Calculated properties

Compound & Symmetry & Case & Method & Remark & Result \\
\hline
amorphous indium zinc oxide with an atomic In:Zn ratio of 1:3 & - & O atom (bonded to 1 In and 3 Zn; 3.31 Å from the defect) at two interstitial H from a split H2 (charge 0; as one H on metal and a hydroxyl; the metals nearest to either H are Zn at 1.6 Å, Zn at 1.7 Å, Zn at 2.5 Å, Zn at 2.5 Å and In at 2.7 Å) & r²SCAN & not checked against measurements; a learned potential made the glass; includes a lasting rearrangement of the glass; with the core hole its sign may differ & initial-state ΔBE(O 1s) vs. the O mean in the defect-free film 0.19 eV; O 1s binding energy shift in the initial-state approximation, relative to the same atom without the defect 0.25 eV \\
diamond cubic silicon & Fd-3m, #227 & complex of C in an interstitial position and a substitutional Pt impurity, net spin moment: 0 μB for charge 0, 1 μB for charge -1, metastable defect configuration for charge -1 & r²SCAN & the same atoms are lower as another defect; the spin is unsure & total mass-weighted distortion ΔQ (0/-1) 0.93 amu^½ Å; largest single-atom relaxation between charge states 0 and -1 0.05 angstrom \\
Pca2₁ Hf0.5Zr0.5O2 with Mg on 6.25% and Nb on 12.5% of the cation sites & - & stress-free, one Hf13Zr13Nb4Mg2O64 SQS, homogeneous ferroelectric reversal, oxygen shifting across the cation planes via the Pbcm phase & r2SCAN+rVV10 & - & anion switching displacement relative to the cations (mean) 0.706 angstrom; average effective charge carried by an anion during switching -2.02 e \\
otherwise hydrogen-terminated Ge(001) 2x1 surface & - & reaction GeH3CH3(g) → GeH2CH3* + H* (dissociative adsorption) at the two atoms of one dimer (bare Ge and bare Ge), 2.56 nm² supercell & transition-state theory on HSE06-D3(BJ)//r2SCAN+rVV10 & r2SCAN+rVV10 missed its lab check on barriers & base-10 logarithm of the per-site rate (s⁻¹, per free site) of barrier crossing from the gas at 1 Torr and 300 °C 1.3; base-10 logarithm of the per-site rate (s⁻¹, per free site) of barrier crossing from the gas at 1 Torr and 400 °C 1.4; base-10 logarithm of the per-site rate (s⁻¹, per free site) of barrier crossing from the gas at 1 Torr and 500 °C 1.4; log10(k/s⁻¹) from the adsorbed state at 300 °C 6.8; log10(k/s⁻¹) from the adsorbed state at 400 °C 7.6; log10(k/s⁻¹) from the adsorbed state at 500 °C 8.2 \\